First-principles data

Crystal, Case, Theory, Remark, Nuclear quadrupole coupling constant C_Q of ¹⁷O [MHz]
amorphous InGaZnO4 (cooled at 3 K/ps), "O atom (bonded to 2 Ga and 2 Zn; 3.43 Å from the defect) at an O vacancy (charge 0; the missing O was bonded to 2 In and 1 Ga; nearest metals Ga at 1.5 Å, In at 1.8 Å, In at 2.4 Å, Zn at 3.2 Å and Zn at 3.2 Å)", HSE06 on r2SCAN geometries, such values missed their lab check; a learned potential made the glass, 3.41